Computed values

formula; symmetry; system; theory; remark; log10 of the vacancy-to-host-atom ratio at which half of the phosphorus is trapped at 100 °C; log10 of the vacancy-to-host-atom ratio at which half of the phosphorus is trapped at 400 °C; log10 of the vacancy-to-host-atom ratio at which half of the phosphorus is trapped at 800 °C
cubic purple gold (AuAl2); Fm-3m; one P atom captured by the Al monovacancy; PBEsol on rescaled r²SCAN geometries; "not checked against measurements; the lowest interstitial has a host atom off its site, which may take a high barrier to reach; in the undisturbed crystal it would dissolve less, bind to vacancies more strongly and perhaps move faster"; -30.7; -16.8; -10.4
cubic cobalt aluminide (CoAl); Pm-3m; one P atom captured by the Co monovacancy; r²SCAN+rVV10 on rescaled r²SCAN geometries; "not checked against measurements; run without spin, though r2SCAN would give the crystal moments; the small cell strains the interstitial, raising its energy"; -64.5; -35.6; -22.2
TaN; P-6m2; P trapped at a vacancy of N; r²SCAN; "not checked against measurements; the small cell strains the interstitial, raising its energy"; -122.4; -67.6; -42.2
cubic OsAl; Pm-3m; one P atom captured by the Al monovacancy; PBEsol on rescaled r²SCAN geometries; "not checked against measurements; the lone vacancy reconstructs, with one Os atom moved from its own site to a site of Al"; -89.8; -49.7; -31.1